{"formula": "rhombohedral BaSrBiVO6", "sg": "R3", "xc": "PET-OMat-S (machine-learned potential)", "remark": "doubtful: the cell is unstable against strain in DFT", "C11 [GPa]": 141.7, "C12 [GPa]": 67.05, "C13 [GPa]": 28.76, "C33 [GPa]": 86.13, "C44 [GPa]": 3.96}
{"formula": "tetragonal Ta5Pt2", "sg": "I4/mmm", "xc": "SevenNet-0 (machine-learned potential)", "C11 [GPa]": 209.8, "C12 [GPa]": 210.6, "C13 [GPa]": 176.6, "C33 [GPa]": 205.0, "C44 [GPa]": 30.37}
{"formula": "trigonal InB2P3", "sg": "P3m1", "xc": "PBEsol", "remark": "doubtful: the cell is unstable against strain in DFT", "C11 [GPa]": 226.9, "C12 [GPa]": 59.39, "C13 [GPa]": 29.11, "C33 [GPa]": 52.81, "C44 [GPa]": -23.85}
{"formula": "ZnV2Ga4", "sg": "I4/mmm", "xc": "PET-OMAD-S (machine-learned potential)", "remark": "doubtful: the cell is unstable against strain in DFT", "C11 [GPa]": 96.86, "C12 [GPa]": 147.7, "C13 [GPa]": 72.29, "C33 [GPa]": 197.2, "C44 [GPa]": 56.49}